Simulation summary

At the DD-PBE0 on HSE06 geometries level, Cu substituting for Hf in hafnon (hafnium silicate) (charge 0, spin 3/2, about Cs symmetry, nucleus: Cu with 6 O at 1.98 to 2.18 Å, part of the defect and with the most spin) (remark: not checked against measurements; a lower, rearranged state exists; the ground state is unsure) shows a ⁶³Cu NQCC (eQV_zz/h) of -9.80 MHz.
At the HSE06 on r²SCAN geometries level, an O atom (bonded to 2 Ga and 1 Zn at 1.82 to 2.03 Å) (the lower in coupling of 2 such) in a-GaZnO (Ga:Zn = 2:1) (quenched, defect-free, sample ID 3) (remark: such values missed their lab check; a learned potential made the glass; the sign means little, as η is near 1) shows a NQCC C_Q for ¹⁷O of -5.35 MHz.